DFT results

formula & theory & isotropic shear modulus [GPa] & isotropic Young's modulus [GPa] & isotropic Poisson's ratio & elastic constant C11 [GPa] & elastic constant C12 [GPa] & elastic constant C13 [GPa] \\
\hline
kagome-staircase nickel orthovanadate & PBE0 & 71.3 & 183 & 0.284 & 224 & 91.5 & 91.5 \\